First-principles data

r2SCAN+U gives rubidium sodium cobalt oxide (Rb2Na4Co2O5) [P42/mnm] a rigidity modulus of 11.1 GPa, an E of 30.9 GPa, a Poisson ratio (ν) of 0.39, a ρ_calc of 3.64 g/cm3, a hydrostatic bulk modulus of 46.8 GPa and an elastic anisotropy (universal index) of 8.3.

r2SCAN+rVV10 predicts that Cu3MgO6H6Cl2 [P-3m1] has a rigidity modulus of 29.0 GPa, an E of 73.2 GPa, a Poisson ratio (ν) of 0.26, a ρ_calc of 3.39 g/cm3, a hydrostatic bulk modulus of 49.3 GPa and an elastic anisotropy (universal index) of 0.52.

DFT-r2SCAN predicts that the Pd-In compound Pd5In3 [Cmmm] has a rigidity modulus of 37.3 GPa, an E of 103 GPa, a Poisson ratio (ν) of 0.38, a ρ_calc of 10.9 g/cm3, a hydrostatic bulk modulus of 142 GPa and an elastic anisotropy (universal index) of 1.2.

DFT-r2SCAN gives EuHP4O12 [P-1] a rigidity modulus of 31.0 GPa, an E of 70.9 GPa, a Poisson ratio (ν) of 0.14, a ρ_calc of 3.36 g/cm3, a hydrostatic bulk modulus of 27.6 GPa and an elastic anisotropy (universal index) of 1.6.

DFT-r2SCAN predicts that CaAg2Au4Al [R-3m] has a rigidity modulus of 11.5 GPa, an E of 33.3 GPa, a Poisson ratio (ν) of 0.44, a ρ_calc of 12.1 g/cm3, a hydrostatic bulk modulus of 98.3 GPa and an elastic anisotropy (universal index) of 43.

DFT-r2SCAN predicts that Fe3Co8Ga5 [R-3m] has a rigidity modulus of 95.1 GPa, an E of 244 GPa, a Poisson ratio (ν) of 0.29, a ρ_calc of 8.90 g/cm3, a hydrostatic bulk modulus of 190 GPa and an elastic anisotropy (universal index) of 1.4.

DFT-r2SCAN predicts that SnSrB2S6 [R-3] has a rigidity modulus of 21.3 GPa, an E of 56.1 GPa, a Poisson ratio (ν) of 0.32, a ρ_calc of 3.08 g/cm3, a hydrostatic bulk modulus of 49.0 GPa and an elastic anisotropy (universal index) of 1.4.

DFT-r2SCAN gives SmMgTl [P-62m] a rigidity modulus of 41.9 GPa, an E of 101 GPa, a Poisson ratio (ν) of 0.21, a ρ_calc of 7.98 g/cm3, a hydrostatic bulk modulus of 57.7 GPa and an elastic anisotropy (universal index) of 0.29.